Simulation summary

Ni2In-type barium dihydride / derived from the RPA on the volume (on r2SCAN's orbitals) / density by the RPA 4.61 g/cm³ [lab value: BaH2 (Pnma): density 4.21 g/cm³ (273 K, printed as specific gravity)]
La3YO6 (C2/m) / derived from the RPA on the volume (on r2SCAN's orbitals) / density by the RPA 6.30 g/cm³
Si2O3NH (P31) / derived from the RPA on the volume (on r2SCAN's orbitals) / density by the RPA 2.49 g/cm³
wurtzite-derived magnesium germanium nitride / derived from the RPA on the volume (on r2SCAN's orbitals) / density by the RPA 4.42 g/cm³ [lab value: density 4.41 g/cm³ (X-ray density, X-ray powder diffraction)]